* gaseous MoMe3, name: trimethylmolybdenum: binary-encounter-Bethe (BEB) theory on Hartree-Fock orbitals with an ωB97M-V threshold (remark: not checked against measurements; Hartree-Fock's electronic state may differ from DFT's) total electron-impact ionization cross section at 8 eV 0.0429 Å², total electron-impact ionization cross section at 10 eV 0.292 Å², total electron-impact ionization cross section at 12 eV 0.975 Å², total electron-impact ionization cross section at 15 eV 2.55 Å², total electron-impact ionization cross section at 20 eV 6.13 Å², total electron-impact ionization cross section at 30 eV 10.7 Å²
* zinc-blende GaP [F-43m], Cl migration by the interstitial mechanism, path: the lowest for long-range travel, charge +1: HSE (remark: a rival form or path lies close; not checked against measurements) lowest principal component of the activation elastic dipole tensor, transition state minus the orientation average of the ground state (positive if the crystal expands) -4.2 eV, second-largest eigenvalue of the migration dipole tensor P_sad − ⟨Pgs⟩, ground state averaged over its orientations, positive sign for dilation 4.5 eV, maximum eigenvalue of the elastic dipole difference P_saddle − ⟨Pgs⟩, with ⟨ ⟩ the average over orientations (positive = expansive) 4.8 eV